Compound, Symmetry, Method, Band-gap shift per unit pressure [meV/GPa], Calculated ∂Eg/∂(ln V) [eV], Logarithmic derivative of the magnetic moment with respect to volume, Inverse volume compressibility [GPa]
Mg2MnSbO6, P21/m, r2SCAN+U, -10.8, 1.78, 0.23, 164